MnFeTe2, two-dimensional crystal, +2% uniaxial strain in its plane, at right angles to a shortest lattice vector | PBEsol | work function 4.38 eV
HfTaTe4, two-dimensional crystal, +3% biaxial strain in its plane | PBEsol | work function 4.61 eV